Formula; Space group; Theory; Mean electron effective mass [electron masses]
monoclinic ordered GeTe0.5S1.5; C2; WC; 0.82